Calculated properties

With r²SCAN, we obtain for a Ga atom (bonded to 5 O; 2.33 Å from the defect) at interstitial H (charge -1; as a hydroxyl; nearest metals Zn at 2.3 Å, Ga at 2.3 Å, In at 2.6 Å, Ga at 2.7 Å and Ga at 3.2 Å) in InGaZnO₄ in the amorphous phase (remark: such values missed their lab check; a learned potential made the glass; it may ionize in a larger cell; metals trap two of the electrons, and in HSE06 such forms are almost never as stable as charge +1; includes a lasting rearrangement of the glass; the sign means little, as η is near 1) a ⁷¹Ga quadrupolar coupling constant C_Q of -15.6 MHz and an asymmetry ηQ of the quadrupole coupling tensor of 1.
Calculations on gaseous PH2(SH) (name: (sulfanyl)phosphine) with ωB97X-D3(BJ) yield a ZPVE of 0.753 eV, a smallest harmonic wavenumber of 225 cm^-1 and a maximum harmonic vibrational wavenumber of 2762 cm^-1.
With r2SCAN with half a core hole, we obtain for an O atom (neighbours In at 2.08 Å (which has 5 O), Zn at 2.12 Å (5 O), Zn at 2.15 Å (4 O), In at 2.21 Å (5 O); 2.87 Å from the defect) at an O vacancy (charge +2; the missing O was bonded to 2 In and 2 Zn; nearest metals In at 1.6 Å, Zn at 2.8 Å, In at 2.8 Å, Zn at 3.2 Å and Zn at 3.2 Å) in amorphous In-Zn oxide (In:Zn = 1:3) (remark: such values missed their lab check; a learned potential made the glass; includes a lasting rearrangement of the glass) an O K-edge onset energy relative to that of the same atom in the defect-free cell of -0.62 eV and an O K-edge XAS spectral centroid relative to that of the same atom in the absence of the defect of -0.22 eV.
Calculations on fluorine interstitial defect in amorphous In-Ga-Zn oxide of metal composition In:Ga:Zn = 10:1:1 (averaged over sites, Fermi level at EC, chemical potential from ½F₂) with HSE (remark: a learned potential made the glass; not checked against measurements) yield a defect formation energy, q = -1 of -2.78 eV.